Calculated properties

Sb<sub>2</sub>TeBr in R-3m, rhombohedral
functional: r2SCAN+rVV10
remark: without spin-orbit coupling
calculated VBM–CBM gap: 0.17 eV

Sr<sub>2</sub>ScF<sub>7</sub>(111) slab in P2<sub>1</sub>/c, monoclinic
functional: DFT (r2SCAN)
E<sub>surf</sub>: 0.64 J m⁻²

MoGaGe in P3<sub>2</sub>12, trigonal, at: A
functional: r2SCAN, harmonic
min. optical phonon freq. at Γ (DFT-r2SCAN, neg. if imag.): 96 1/cm
max. phonon frequency at q = 0 (r2SCAN, without NAC): 268 1/cm
softest cell-doubling zone-boundary phonon in r2SCAN (imaginary frequencies given as negative): 64 1/cm
largest-magnitude imaginary frequency in the r2SCAN phonon spectrum (shown as negative, 0 if none): 0 1/cm
upper limit of the r2SCAN phonon spectrum: 289 1/cm
mode-averaged phonon frequency ω<sub>avg</sub> from the r2SCAN meta-GGA: 182 1/cm

MgHgTe<sub>2</sub> in R3m, rhombohedral
functional: hybrid DFT (HSE06)
calculated minimum direct band gap: 0.98 eV

CaCo<sub>2</sub>Ga<sub>3</sub> in Cmcm, orthorhombic
functional: DFT (r2SCAN)
total magnetic moment per atom: 0.00 μ_B/atom

La<sub>6</sub>CoTl<sub>2</sub> in Amm2, orthorhombic
functional: r2SCAN+rVV10
total magnetic moment per atom: 0.00 μ_B/atom

InSbTe in Pnma
functional: r2SCAN+rVV10
calculated VBM–CBM gap: 0.75 eV

K5AuI4 in I4/mmm, temperature: 300, bands: hse06, doping: 19
functional: Boltzmann transport with scattering in proportion to the density of states (r2SCAN's bands fitted to HSE06's, with spin-orbit coupling)
S (n<sub>e</sub> = 10¹⁹ cm⁻³, T = 300 K, τ⁻¹ ∝ DOS): -322 uV/K
Seebeck coefficient at room temperature and a hole concentration of 10¹⁹ cm⁻³ (scattering rate proportional to the DOS): 459 uV/K

Y4Cu2Cd3 in P2/m
functional: DFT (r2SCAN)
bulk modulus B<sub>0</sub>: 62 GPa

CuInSeS in Cc, monoclinic, temperature: 300
functional: hybrid DFT (HSE06)
κ<sub>L</sub>,c (300 K, BTE, HSE06): 6.55 W/mK

V<sub>2</sub>Co<sub>3</sub>Ga<sub>3</sub> in Immm, orthorhombic
functional: DFT (LDA)
remark: the magnetic order is undecided
total magnetic moment per atom: 0.01 μ_B/atom

CsNiCrF6 in Imma
functional: r2SCAN+U
remark: the magnetic order is undecided
largest site-resolved magnetic moment: 2.39 Bohr magnetons
μ_0M_s: 0.00 T
ferromagnetic stabilization energy relative to the lowest competing magnetic order: -6 meV per magnetic atom